- ScPd2ZnGa2 in P-3m1: HSE06 hybrid DFT computed bandgap energy 0.00 eV
- NaSnBr3 in Cmc21: MGGAC computed bandgap energy 2.86 eV
- MoSi2 in P4/mmm: r2SCAN meta-GGA computed bandgap energy 0.00 eV
- Sc4Ga5Si3 in Cm: HSE06 hybrid DFT computed bandgap energy 0.00 eV
- Ba2PtAu in Amm2, at 1.5 GPa: optB88-vdW computed bandgap energy 0.00 eV
- Ge in Cmcm: DFT (PBEsol) computed bandgap energy 0.00 eV
- ZrMo2O8 in C2/c, +2% uniaxial strain along [100], other dimensions held: HSE06 hybrid DFT computed bandgap energy 4.30 eV
- GaVO4 in Cmcm: HSE06 hybrid DFT computed bandgap energy 4.71 eV
- GaAlNAs in Cc, on the lattice of GaAlNP: HSE06 hybrid DFT computed bandgap energy 2.10 eV
- BaVNiAs2 in I-4m2, on the lattice of BaVNiP2: HSE06 hybrid DFT computed bandgap energy 0.00 eV
- InGa5Sb4As2 in P1: DFT (PBEsol) computed bandgap energy 0.00 eV
- cubic perovskite MgTiO3: LDA+U computed bandgap energy 1.60 eV; vs expt.: MgTiO3 (R-3): band gap 3.7 eV (298 K)
- Mg2SeTe in R3m: PBEsol+D3(BJ) computed bandgap energy 1.74 eV
- CuAuAgIn in I-4m2, on the lattice of PdAuAgIn: HSE06 hybrid DFT computed bandgap energy 0.00 eV
- AuGeAs in P3m1: HSE06 hybrid DFT computed bandgap energy 0.00 eV
- BaPb2S3 in Immm: HSE06 hybrid DFT computed bandgap energy 2.21 eV